Calculated properties

compound & symmetry & case & method & remark & substitutional energy [eV] \\
\hline
CaTiGe2O7 & C2 & N-on-O substitution (NO) (site 2 of 4), 1-in-21 replacement & DFT-PBEsol & - & 4.7 \\
Hf2MnIr & P4/mmm & Co-on-Ir substitution (CoIr), 1-in-8 replacement & r²SCAN+rVV10 & - & 1.2 \\
Sr2PtPd3 & R-3m & Ni-on-Pt substitution (NiPt), 1-in-4 replacement & DFT-r2SCAN & - & 1.6 \\
stannite-type Cu2HgSnTe4 & - & Be-on-Cu substitution (BeCu), 1-in-8 replacement & SevenNet-l3i5 (machine-learned potential) & - & -0.2 \\
Cu7Sn & Fm-3m & Sb substituting for Sn, 1 in 4 & r²SCAN+SOC & doubtful: it includes the strain energy of another functional's geometry & 0.2 \\
wurtzite magnesium selenide & - & Bi-on-Mg substitution (BiMg), 1-in-24 replacement & AM05 & doubtful: it includes the strain energy of another functional's geometry & 3.5 \\
fluorite-type PtSn2 & Fm-3m & Cr substituting for Pt, 1 in 8 & revTPSS & doubtful: it includes the strain energy of another functional's geometry & 1.9 \\
trinickel boride (Ni3B) & Cmcm & Zn-on-Ni substitution (ZnNi) (14-fold site), 1-in-18 replacement & DFT-r2SCAN & - & 0.1 \\
wadsleyite (Mg2SiO4) & Imma & In substituting for Mg (site 1 of 3), 1 in 8 & r²SCAN+D3(BJ) & - & 6.3 \\
ScIrO4 & P2_1/c & Co-on-Ir substitution (CoIr), 1-in-8 replacement & DFT-r2SCAN & doubtful: the cells may be in different spin or electronic states, so their differences needn't come from the stated change & -0.7 \\
Pt3Ni & Pmmm & Cu-on-Ni substitution (CuNi), 1-in-8 replacement & DFT-r2SCAN & doubtful: it includes the strain energy of another functional's geometry & -0.1 \\
cubic BaNbO3 & - & Li-on-Nb substitution (LiNb), 1-in-8 replacement & PET-OMat-S (machine-learned potential) & - & -0.5 \\
Li2AuSn2 & Fddd & Ag substituting for Au, 1 in 6 & DFT-PBEsol & - & 0.7 \\
Cu2ZnSnS4 & I-4 & Re substituting for Cu (site 2 of 2), 1 in 8 & PET-OMat-S (machine-learned potential) & - & 2.9 \\
Sn2Te2Se & - & Br-on-Se substitution (BrSe) in a sheet, 1-in-7 replacement & DFT-PBEsol & - & -0.3 \\
hexagonal gallium mononitride & - & As-on-Ga substitution (AsGa), 1-in-18 replacement & r²SCAN+rVV10 & - & 4.4 \\